Compound, Space group, System, Theory, Remark, Cell volume per atom [Å^3/atom]
AlCuLa, P-6m2, -, SevenNet-0 (machine-learned potential), -, 22.5
Al4CoPtRh2, R-3m, +2% biaxial strain in the (0001) plane, r2SCAN, doubtful, 13.6
CGe4Si4Sn, Cm, -, HSE06, -, 19.9
AlAs2In3P2, P3m1, -, optB86b-vdW, -, 25.9
Al3As2InP2, P3m1, -, HSE06, -, 22.9
Ba2Mg4NiPt, Pm, -, r2SCAN, -, 26.5
Pt2YZr, P4/mmm, -, SCAN+rVV10, -, 19.6
Al5Cu3, Pmmm, -, MS-PBEl, -, 14.1
AlAs2In5P4, P3m1, -, SevenNet-0+D3(BJ) (machine-learned potential), -, 25.4
CoMn14V, P4/mmm, -, r2SCAN, -, 10.6
CdMgS4Zn2, R3m, +1.5% biaxial strain in the (0001) plane, r2SCAN, -, 22.1
CuInMg2Se4, P1, Cm order with 54% unlike pairs, PBEsol, -, 25.1
PPdRh, P4/nmm, -, r2SCAN+rVV10, -, 14.3
AsCdGaSe, R3m, -, PET-OMat-S (machine-learned potential), -, 26.6
Y3ScO6, R-3, +4.5% uniaxial strain along [0001], MACE-MPA-0 (machine-learned potential), -, 14.7
Fe2Mn3Pt, P-3m1, -, PET-OMat-S (machine-learned potential), -, 12.5